DFT results

Task: estimate the PW6B95-D3(BJ)//ωB97X-D3(BJ) result for the gas-phase formation of Ir(CH3O)(CO)4 and H2 from IrH(CO)4 and CH3OH by protonolysis (remark: the same calculation in ωB97M-V missed its lab check on transition metals' reaction enthalpies).
Answer: ΔHr(T = 298 K) 101.1 kJ mol⁻¹

Task: estimate the ωB97M(2)//PBE0-D3(BJ) result for the gas-phase reaction Ga(OEt)3 + NH3 → Ga(NH2)(OEt)2 + EtOH (remark: not checked against measurements).
Answer: 298 K reaction enthalpy 20.2 kJ mol⁻¹

Task: estimate the r2SCAN-D4//PBE0-D3(BJ) result for the gas-phase reaction Zn(iPr-amd)(C2H5) → Zn(CH3CH(CH3)NC(CH3)NH)(C2H5) + CH3CHCH2 (iPr-amd: N,N'-diisopropylacetamidinate) (remark: not checked against measurements).
Answer: ΔHr(T = 298 K) 78.2 kJ mol⁻¹

Q: What does ωB97M-V//ωB97X-D3(BJ) give for the gas-phase protolysis WCl6 + HN(CH3)2 → W(N(CH3)2)Cl5 + HCl (remark: this method missed its lab check on transition metals' reaction enthalpies)?
A: The ΔHr(T = 298 K) is -43.2 kJ mol⁻¹, the Gibbs free energy of reaction at 100 °C and 1 bar is -44.8 kJ mol⁻¹, the Gibbs free energy of reaction at 200 °C and 1 bar is -45.1 kJ mol⁻¹, the Gibbs free energy of reaction at 300 °C and 1 bar is -45.5 kJ mol⁻¹ and the Gibbs free energy of reaction at 400 °C and 1 bar is -46.1 kJ mol⁻¹.

Task: estimate the PBE0-D3(BJ) result for the gas-phase reaction Sc(Me-amd)Cp2 → Sc(CH3NC(CH2)NCH3)Cp + CpH (Me-amd: N,N'-dimethylacetamidinate) (remark: not checked against measurements).
Answer: ΔHr(T = 298 K) 298.6 kJ mol⁻¹ and ΔrS at 298 K, 1 bar 166 J/(mol K)

Q: What does RPBE//PBE0-D3(BJ) give for the gas-phase reaction MoF6 → MoF5 + F?
A: The ΔHr(T = 298 K) is 388.4 kJ mol⁻¹.

Q: What does ωB97M(2)//PBE0-D3(BJ) give for the gas-phase reaction TeH(OMe) → TeH2 + HCHO (remark: not checked against measurements)?
A: The 298 K reaction enthalpy is 22.8 kJ mol⁻¹.

Q: What does PW6B95-D3(BJ)//ωB97X-D3(BJ) give for RuF5 + SiH2Cl2 → RuClF4 + SiH2ClF (gas-phase ligand exchange) (remark: not checked against measurements)?
A: The ΔHr(T = 298 K) is -110.6 kJ mol⁻¹.

Task: estimate the ωB97M-V//ωB97X-D3(BJ) (ωB97X-V for some structures) result for the gas-phase reaction Ru(C6H6) + Si(NH2)4 → RuH(NHSi(NH2)3)(C6H6) (second reactant: a molecular model of an amino group; surface modeled: silicon nitride) (remark: not checked against measurements; the new group bends back onto the metal, which a surface may not allow).
Answer: ΔHr(T = 298 K) -187.6 kJ mol⁻¹, Gibbs free energy of reaction at 100 °C and 1 bar -119.5 kJ mol⁻¹, Gibbs free energy of reaction at 200 °C and 1 bar -100.3 kJ mol⁻¹, Gibbs free energy of reaction at 300 °C and 1 bar -81.0 kJ mol⁻¹ and Gibbs free energy of reaction at 400 °C and 1 bar -61.7 kJ mol⁻¹

Q: What does CCSD(T)//PBE0-D3(BJ) give for the gas-phase reaction Ti(iPr)(OMe)3 → TiH(OMe)3 + propene (remark: not checked against measurements)?
A: The 298 K reaction enthalpy is 114.8 kJ mol⁻¹.

Q: What does r2SCAN-D4//PBE0-D3(BJ) give for the gas-phase reaction Co(acac)3 + NH3 → Co(NH2)(acac)2 + Hacac (acac: acetylacetonato) (remark: not checked against measurements; a ground state's spin is unsure)?
A: The 298 K reaction enthalpy is 144.8 kJ mol⁻¹.

Task: estimate the ωB97M-V//ωB97X-D3(BJ) result for the gas-phase silylation SiH3N(CH3)2 + SiHCl3 → CH3N(CH3)SiH2SiCl3 + H2 (remark: not checked against measurements).
Answer: ΔHr(T = 298 K) 7.4 kJ mol⁻¹, Gibbs free energy of reaction at 100 °C and 1 bar 25.4 kJ mol⁻¹, Gibbs free energy of reaction at 200 °C and 1 bar 30.9 kJ mol⁻¹, Gibbs free energy of reaction at 300 °C and 1 bar 36.2 kJ mol⁻¹ and Gibbs free energy of reaction at 400 °C and 1 bar 41.4 kJ mol⁻¹

Q: What does r2SCAN-D4//ωB97X-D3(BJ) give for the gas-phase ligand exchange WF6 + Al(N(CH3)2)3 → W(N(CH3)2)F5 + Al(N(CH3)2)2F (remark: not checked against measurements)?
A: The ΔHr(T = 298 K) is -83.9 kJ mol⁻¹.

Q: What does r2SCAN-D4//ωB97X-D3(BJ) give for Ti(CH3)Cl3 + Si2H6 → TiHCl3 + CH3SiH2SiH3 (gas-phase ligand exchange) (remark: not checked against measurements)?
A: The ΔHr(T = 298 K) is 27.3 kJ mol⁻¹.

Q: What does PBE0-D3(BJ) give for the gas-phase reaction In(OMe) → InH + HCHO (remark: not checked against measurements)?
A: The 298 K reaction enthalpy is 191.6 kJ mol⁻¹ and the molar reaction entropy Δ_rS_m at 298 K and 1 bar is 120 J/(mol K).

Q: What does PBE0-D3(BJ) give for the gas-phase reaction Hf(OiPr)4 + HF → HfF(OiPr)3 + iPrOH (remark: not checked against measurements)?
A: The 298 K reaction enthalpy is -45.8 kJ mol⁻¹ and the molar reaction entropy Δ_rS_m at 298 K and 1 bar is 21 J/(mol K).

Q: What does ωB97M-V//ωB97X-D3(BJ) give for the gas-phase formation of Mo(NH2NH)Cl4 and HCl from MoCl5 and N2H4 by protonolysis (remark: this method missed its lab check on transition metals' reaction enthalpies)?
A: The ΔHr(T = 298 K) is -64.7 kJ mol⁻¹, the Gibbs free energy of reaction at 100 °C and 1 bar is -55.7 kJ mol⁻¹, the Gibbs free energy of reaction at 200 °C and 1 bar is -53.7 kJ mol⁻¹, the Gibbs free energy of reaction at 300 °C and 1 bar is -51.8 kJ mol⁻¹ and the Gibbs free energy of reaction at 400 °C and 1 bar is -50.1 kJ mol⁻¹.

Task: estimate the PBE0-D3(BJ) result for the gas-phase reaction YCp3 + NH3 → YCp2(NH2) + CpH (remark: not checked against measurements).
Answer: 298 K reaction enthalpy 86.1 kJ mol⁻¹ and molar reaction entropy Δ_rS_m at 298 K and 1 bar 53 J/(mol K)

Q: What does ωB97M-V//PBE0-D3(BJ) give for the gas-phase reaction Cu(iPr-amd) → Cu + iPr-amd (iPr-amd: N,N'-diisopropylacetamidinate) (remark: not checked against measurements)?
A: The ΔHr(T = 298 K) is 268.5 kJ mol⁻¹.

Task: estimate the CCSD(T)//ωB97X-D3(BJ) result for the insertion AlCl3(g) + SiF2(g) → Al(SiClF2)Cl2(g).
Answer: ΔHr(T = 298 K) -76.9 kJ mol⁻¹

Task: estimate the ωB97M(2)//PBE0-D3(BJ) result for the gas-phase reaction WOCl → WCl + O (remark: not checked against measurements).
Answer: ΔHr(T = 298 K) 749.2 kJ mol⁻¹

Task: estimate the PBE0-D3(BJ) result for the gas-phase reaction ZnH2 + NH3 → ZnH(NH2) + H2 (remark: not checked against measurements).
Answer: 298 K reaction enthalpy -7.3 kJ mol⁻¹ and molar reaction entropy Δ_rS_m at 298 K and 1 bar -2 J/(mol K)

Q: What does PBE0-D3(BJ)//ωB97X-D3(BJ) give for the gas-phase reaction SiCl(CH3)3 + SiH3OH → Si(CH3)3(OSiH3) + HCl (second reactant: a molecular model of a lone silanol, in its smallest model; surface modeled: silica) (remark: not checked against measurements)?
A: The ΔHr(T = 298 K) is -7.2 kJ mol⁻¹.

Task: estimate the r2SCAN-D4//PBE0-D3(BJ) result for the gas-phase reaction Rh(EtCp)(chd) → Rh(cyclo[CH2CHCHCHCHCH]) + cyclo[C(CH2CH3)CHCH2CHCH] (chd: 1,3-cyclohexadiene) (remark: not checked against measurements; a ground state's spin is unsure).
Answer: ΔHr(T = 298 K) 356.3 kJ mol⁻¹

Q: What does ωB97M-V//PBE0-D3(BJ) give for the gas-phase reaction SnBr4 + NH3 → SnBr3(NH2) + HBr (remark: not checked against measurements)?
A: The 298 K reaction enthalpy is 85.0 kJ mol⁻¹, the ΔG_rxn at 298 K and 1 bar is 77 kJ mol⁻¹, the ΔG_rxn at 500 K and 1 bar is 70 kJ mol⁻¹ and the ΔG_rxn at 700 K and 1 bar is 63 kJ mol⁻¹.

Q: What does r2SCAN-D4//PBE0-D3(BJ) give for the gas-phase reaction CH3CH(CH3)CH3 → CH3C(CH2)CH3 + H2 (remark: not checked against measurements)?
A: The ΔHr(T = 298 K) is 120.3 kJ mol⁻¹.

Task: estimate the ωB97M-V//ωB97X-D3(BJ) result for the gas-phase silylation AlF3 + SiH4 → Al(SiH3)F2 + HF (remark: not checked against measurements).
Answer: ΔHr(T = 298 K) 165.7 kJ mol⁻¹, Gibbs free energy of reaction at 100 °C and 1 bar 156.8 kJ mol⁻¹, Gibbs free energy of reaction at 200 °C and 1 bar 154.5 kJ mol⁻¹, Gibbs free energy of reaction at 300 °C and 1 bar 152.1 kJ mol⁻¹ and Gibbs free energy of reaction at 400 °C and 1 bar 149.6 kJ mol⁻¹

Q: What does PBE0-D3(BJ) give for the gas-phase reaction Ge(hmds)2 + NH3 → Ge(NH2)(hmds) + SiMe3(NHSiMe3) (hmds: bis(trimethylsilyl)amido) (remark: not checked against measurements)?
A: The 298 K reaction enthalpy is -6.8 kJ mol⁻¹ and the molar reaction entropy Δ_rS_m at 298 K and 1 bar is 80 J/(mol K).

Task: estimate the rev-vdW-DF2//PBE0-D3(BJ) result for the gas-phase reaction WOCl3 → WOCl2 + Cl (remark: a ground state's spin is unsure).
Answer: ΔHr(T = 298 K) 382.9 kJ mol⁻¹

Task: estimate the rev-vdW-DF2//PBE0-D3(BJ) result for the gas-phase reaction MoO2 → MoO + O (remark: not checked against measurements).
Answer: ΔHr(T = 298 K) 703.3 kJ mol⁻¹

Task: estimate the rev-vdW-DF2//PBE0-D3(BJ) result for the gas-phase reaction CH3CHCHN(CH3)CH3 → CH3CHCHNCH3 + CH3.
Answer: ΔHr(T = 298 K) 268.2 kJ mol⁻¹

Q: What does PBE0-D3(BJ)//ωB97X-D3(BJ) give for the gas-phase ligand exchange Nb(CH3)3Cl2 + Al(CH3)3 → Nb(CH3)4Cl + Al(CH3)2Cl (remark: not checked against measurements)?
A: The ΔHr(T = 298 K) is 16.5 kJ mol⁻¹.